Calculated properties

Compound, Symmetry, Functional, Atomic volume [A^3/atom]
CdGaCsCl₆, No. 149, PET-OMAD-S (machine-learned potential), 31
Pt₂V₂TiTa₃, No. 107, DFT-PBEsol, 16